Calculated properties

With revPBE, we obtain for Si4CGe3 [Amm2] a DOS within ~0.2 eV of E_F of 0.119 states/eV per atom.
Calculations on CuPt2Co5 [P3m1] with DFT-PBE yield a DOS within ~0.2 eV of E_F of 0.866 states/eV per atom, a spin polarization P close to the Fermi level of -60.57 % and a largest single-site spin moment (m_max) of 1.885 Bohr magnetons.
Calculations on AlInNSb [P3m1] with DFT-r2SCAN yield a DOS within ~0.2 eV of E_F of 0.190 states/eV per atom.
With revPBE, we obtain for Pb2Ti2Ca [P4/nmm] a DOS within ~0.2 eV of E_F of 1.628 states/eV per atom.